DFT-HSE06 predicts that Pb5SSe2Te2 (No. 160) (remark: doubtful: it includes the strain energy of another functional's geometry) has a relative energy vs. the R-3m ordering with 29% heteroatomic pairs of 0.347 meV atom⁻¹.